Calculated properties

monoclinic NbVCu (P2$_{1}$/m) / DFT-r2SCAN / ρλ figure of merit along the worst transport axis: 20.4 ×10⁻¹⁶ Ω m²
tetragonal TaW$_{4}$Si$_{10}$ (I4/mmm) / DFT-r2SCAN / ρλ figure of merit along the worst transport axis: 62.6 ×10⁻¹⁶ Ω m²
tetragonal Cu$_{2}$As (P4/nmm) / DFT-r2SCAN / ρλ figure of merit along the worst transport axis: 13.3 ×10⁻¹⁶ Ω m²
tetragonal Y$_{2}$MnAuC (P4/mmm) / DFT-r2SCAN / ρλ figure of merit along the worst transport axis: 25.3 ×10⁻¹⁶ Ω m²
orthorhombic Zr$_{4}$Co$_{3}$Ir (Pmmm) / DFT-r2SCAN / ρλ figure of merit along the worst transport axis: 18.8 ×10⁻¹⁶ Ω m² / degree of transport spin polarisation: 26 %
monoclinic Sr$_{2}$Pt$_{2}$Bi (C2/c) / r2SCAN+rVV10 / ρλ figure of merit along the worst transport axis: 40.0 ×10⁻¹⁶ Ω m²
monoclinic La$_{4}$AuSe$_{2}$S (P2/m) / r2SCAN+rVV10 / ρλ figure of merit along the worst transport axis: 31.5 ×10⁻¹⁶ Ω m²
rhombohedral strontium digermanide (SrGe$_{2}$) (R$\bar{3}$m) / DFT-r2SCAN / ρλ figure of merit along the worst transport axis: 109 ×10⁻¹⁶ Ω m²
tetragonal HfTiRh (I4mm) / DFT-r2SCAN / ρλ figure of merit along the worst transport axis: 19.2 ×10⁻¹⁶ Ω m²
monoclinic AgAu$_{7}$Ga$_{3}$ (C2/m) / DFT-r2SCAN / ρλ figure of merit along the worst transport axis: 16.1 ×10⁻¹⁶ Ω m²
tetragonal ScNi$_{2}$Pd (P4/mmm) / DFT-r2SCAN / ρλ figure of merit along the worst transport axis: 12.2 ×10⁻¹⁶ Ω m² / degree of transport spin polarisation: -4 %
tetragonal La$_{9}$In$_{2}$Sn (P4/mmm) / DFT-r2SCAN / ρλ figure of merit along the worst transport axis: 20.5 ×10⁻¹⁶ Ω m² / degree of transport spin polarisation: -3 %